Calculated properties

Calculations on a tin substitutional on arsenic in cubic InAs (space group F$\bar{4}$3m, no. 216) with r²SCAN+rVV10 yield a r$_{min}$(Sn–In), charge state q = 0 of 2.72 Å and a tin displacement from the lattice site in the 0 charge state of 0.04 Å.